hexagonal La2Zn3Cd (P-6m2) by PBEsol (remark: doubtful: the cell and its end members may not have kept one structure) → mixing enthalpy with respect to P6/mmm LaCd2 and P6/mmm LaZn2 22.52 meV per atom